At the PBEsol level, S at the Σ13 (431)[-111] symmetric tilt grain boundary in fcc Cu (areal solute density 1/0.98 nm⁻²) (remark: the same calculation in r2SCAN missed its lab check) shows a segregation energy from a substitutional site in bulk Cu (negative if bound) (most stable site) of -1.01 eV.